First-principles data

When an O atom (bonded to 1 In and 2 Ga; 3.28 Å from the defect) at interstitial H (charge +1; as a hydroxyl; nearest metals Ga at 2.4 Å, Ga at 2.5 Å, In at 2.7 Å, Ga at 2.8 Å and In at 3.5 Å) in low-density a-InGaZnO4 (ρ = 5.53 g/cm³) is calculated with r2SCAN (remark: such values missed their lab check; a learned potential made the glass; the sign means little, as η is near 1), the quadrupole coupling C_Q of ¹⁷O is 3.64 MHz and the field-gradient asymmetry η is 0.90.
When an O atom (bonded to 2 In and 1 Ga at 1.85 to 2.13 Å) in amorphous oxide with a metal composition of In:Ga:Zn = 2:1:1 (melt-quench model no. 2, without defects) is calculated with r2SCAN with semicore states (remark: such values missed their lab check; a learned potential made the glass), the quadrupole coupling C_Q of ¹⁷O is 3.57 MHz.
We ran HSE06 on r2SCAN geometries on an O atom (bonded to 1 In, 1 Ga and 2 Zn at 1.88 to 2.21 Å) in amorphous oxide with a metal composition of In:Ga:Zn = 1:3:2 (melt-quench model no. 7, without defects) (remark: such values missed their lab check; a learned potential made the glass) and found that its quadrupole coupling C_Q of ¹⁷O is -2.35 MHz.
We ran r2SCAN with semicore states on an O atom (bonded to 2 In and 1 Zn at 1.98 to 2.19 Å) in amorphous oxide of In and Zn in the atomic ratio 2:1 (melt-quench model no. 2, without defects) (remark: such values missed their lab check; a learned potential made the glass; the sign means little, as η is near 1) and found that its quadrupole coupling C_Q of ¹⁷O is -2.68 MHz.
We ran LAK on r2SCAN geometries on an O atom (of a hydroxyl; neighbours Ga at 1.88 Å (which has 4 O), Zn at 2.07 Å (5 O), Zn at 2.27 Å (5 O); H at 1.001 Å; 1.0 Å from the defect) at interstitial H (charge +1; as a hydroxyl; nearest metals Ga at 2.2 Å, Zn at 2.4 Å, Zn at 2.5 Å, Zn at 2.6 Å and Ga at 2.7 Å) in amorphous oxide of Ga and Zn in the atomic ratio 1:1 (remark: such values missed their lab check; a learned potential made the glass; the sign means little, as η is near 1) and found that its quadrupole coupling C_Q of ¹⁷O is 4.99 MHz and its field-gradient asymmetry η is 0.91.
We ran HSE06 on r2SCAN geometries on an O atom (bonded to 3 In at 2.08 to 2.17 Å) (the higher in coupling of 2 such) in amorphous In-Ga-Zn oxide (In:Ga:Zn = 10:1:1) (defect-free, quenched sample 4) (remark: such values missed their lab check; a learned potential made the glass) and found that its quadrupole coupling C_Q of ¹⁷O is 5.48 MHz.
We ran r2SCAN on an O atom (bonded to 2 In and 2 Ga at 1.89 to 2.47 Å) in amorphous oxide with a metal composition of In:Ga:Zn = 2:2:1 (melt-quench model no. 4, without defects) (remark: such values missed their lab check; a learned potential made the glass) and found that its quadrupole coupling C_Q of ¹⁷O is 3.07 MHz and its field-gradient asymmetry η is 0.12.
When an O atom (bonded to 2 In and 2 Zn; 3.33 Å from the defect) at an O vacancy holding one H (charge +1; as H on metal; the missing O was bonded to 3 In and 1 Zn; nearest metals Zn at 2.0 Å, In at 2.2 Å, In at 2.5 Å, In at 2.5 Å and In at 3.6 Å) in amorphous oxide with a metal composition of In:Ga:Zn = 3:1:2 is calculated with r2SCAN (remark: such values missed their lab check; a learned potential made the glass), the quadrupole coupling C_Q of ¹⁷O is -2.49 MHz and the field-gradient asymmetry η is 0.75.
We ran r2SCAN on an O atom (bonded to 3 In and 1 Zn; 3.78 Å from the defect) at interstitial H (charge -1; as H on metal; nearest metals In at 1.8 Å, In at 2.1 Å, Zn at 2.3 Å, In at 3.2 Å and In at 3.3 Å) in amorphous oxide with a metal composition of In:Ga:Zn = 5:1:3 (remark: such values missed their lab check; a learned potential made the glass; usually not the lowest form at this charge; includes a lasting rearrangement of the glass) and found that its quadrupole coupling C_Q of ¹⁷O is 1.67 MHz and its field-gradient asymmetry η is 0.34.
We ran LAK on r2SCAN geometries on an O atom (bonded to 2 In and 2 Ga at 1.88 to 2.19 Å) in amorphous oxide of In and Ga in the atomic ratio 3:1 (melt-quench model no. 4, without defects) (remark: such values missed their lab check; a learned potential made the glass) and found that its quadrupole coupling C_Q of ¹⁷O is -2.61 MHz.